First-principles data

Hf₃TiAl₂C₂ (No. 164), P-3m1 order with 17% unlike pairs by GGA-PBEsol -> density of states within about 0.4 eV of the Fermi energy 0.347 states/eV per atom, ΔE relative to the P3m1 configuration 0.053 meV/atom